When Mg2GeSe4 in Fd-3m, #227 is calculated with GGA-PBEsol, the minimum optical phonon frequency ω_min at the Γ point (imaginary modes negative) is 52.09 cm⁻¹. We ran GW (G₀W₀@r2SCAN) on C6H8B2O4 in P-1, #2 ((010) biaxial strain, ε∥ = +2.4%, ε⊥ = 0) and found that its theoretical direct band gap is 6.040 eV. We ran BEEF-vdW on HfRuSi in Pnma, #62 and found that its E_form is -0.89 eV/atom. We ran r²SCAN on BaSnS3 in Cmcm, #63 (remark: doubtful: the cell is unstable against strain in DFT) and found that its bulk modulus is 59 GPa. We ran DD-r2SCANH on C5N4 in R3c, #161 (at a pressure of 1 GPa) and found that its theoretical band gap is 9.57 eV. We ran GGA-PBEsol on Co4CuRhAl2 in Cmmm and found that its theoretical band gap is 0.00 eV. We ran GGA-PBEsol on Li3LuAs2 in P-3m1, #164 and found that its Hill shear modulus is 50.96 GPa, its Young's modulus (Voigt–Reuss–Hill average) is 118.7 GPa, its c11 is 136.1 GPa, its c12 is 24.31 GPa, its c13 is 22.72 GPa and its c33 is 120.7 GPa. We ran LDA on NaMnSb2 in P4/nmm, #129 (remark: doubtful: it relaxed to a cell whose proportions differ from the given one's by over 8%) and found that its average volume per atom is 23.2 Å3/atom.